HSE06 predicts that Rb2PdS2 (Immm) has a calculated energy band gap of 2.25 eV.